First-principles data

double perovskite Cs2NaScCl6 [Fm-3m] was studied in PET-OMat-S+D3(BJ) (machine-learned potential), where its modulus of rigidity (Hill average) equals 13.72 GPa, its Young's modulus (Voigt–Reuss–Hill average) equals 34.33 GPa, its elastic stiffness coefficient c11 equals 44.44 GPa, its elastic stiffness coefficient c12 equals 12.31 GPa, its elastic stiffness coefficient c44 equals 12.34 GPa and its Poisson's ratio from the Hill-averaged bulk and shear moduli equals 0.251.
Within PET-MAD-S 1.6 (machine-learned potential), WTi3Si4 [Pmm2] is found to have a modulus of rigidity (Hill average) of 57.16 GPa and a Young's modulus (Voigt–Reuss–Hill average) of 151.4 GPa.
Within PET-OMat-S (machine-learned potential), TaWCo6 [P-6m2] is found to have a modulus of rigidity (Hill average) of 124.1 GPa, a Young's modulus (Voigt–Reuss–Hill average) of 318.1 GPa, an elastic stiffness coefficient c11 of 423.4 GPa, an elastic stiffness coefficient c12 of 173.5 GPa, an elastic stiffness coefficient c13 of 135.8 GPa and an elastic stiffness coefficient c33 of 446.3 GPa.
Within PET-MAD-S 1.6 (machine-learned potential), tetragonal ZnHgS2 [P4/mmm, No. 123] is found to have a modulus of rigidity (Hill average) of 30.01 GPa, a Young's modulus (Voigt–Reuss–Hill average) of 80.39 GPa, an elastic stiffness coefficient c11 of 128.4 GPa, an elastic stiffness coefficient c12 of 54.30 GPa, an elastic stiffness coefficient c13 of 66.00 GPa and an elastic stiffness coefficient c33 of 120.1 GPa.
Within MS2, LiAgS [F-43m] is found to have a modulus of rigidity (Hill average) of 17.31 GPa, a Young's modulus (Voigt–Reuss–Hill average) of 47.22 GPa, an elastic stiffness coefficient c11 of 82.91 GPa, an elastic stiffness coefficient c12 of 45.44 GPa and an elastic stiffness coefficient c44 of 16.42 GPa.
monoclinic Pd4GeSi3 [Pm, No. 6] was studied in PET-OMat-S (machine-learned potential), where its modulus of rigidity (Hill average) equals 48.35 GPa and its Young's modulus (Voigt–Reuss–Hill average) equals 129.8 GPa.
hexagonal Pb3C2Ge [P63mc, No. 186] was studied in PET-OMat-S (machine-learned potential), where its modulus of rigidity (Hill average) equals 19.84 GPa, its Young's modulus (Voigt–Reuss–Hill average) equals 52.87 GPa, its elastic stiffness coefficient c11 equals 77.74 GPa, its elastic stiffness coefficient c12 equals 30.73 GPa, its elastic stiffness coefficient c13 equals 45.45 GPa and its elastic stiffness coefficient c33 equals 77.00 GPa.
Within PET-OMAD-S (machine-learned potential), rhombohedral Sn3Si3N8 [R3, No. 146] is found to have a modulus of rigidity (Hill average) of 70.15 GPa, a Young's modulus (Voigt–Reuss–Hill average) of 185.4 GPa, an elastic stiffness coefficient c11 of 256.5 GPa, an elastic stiffness coefficient c12 of 101.7 GPa, an elastic stiffness coefficient c13 of 124.2 GPa and an elastic stiffness coefficient c33 of 381.8 GPa.